Computed values

formula  case  method  remark  r(P_ads–N_surf) [Å]  smallest r(P–Ta) to a substrate atom [Å]  max. P-Ta bond length (adsorbate-substrate) [Å]  vertical distance above the highest heavy atom of the adsorbate-free surface [Å]
distorted, bare (100) slab of cubic TaN  P atom (bonded to N and 2 Ta of the surface) of reacted PCl3 (split into P (on N and Ta) and 3 × Cl (on Ta)), surface coverage 0.65 nm⁻²  r²SCAN+rVV10  the thin slab distorts; the surface is metastable, as it has a lower form; other products may be lower  1.73  2.48  2.49  1.0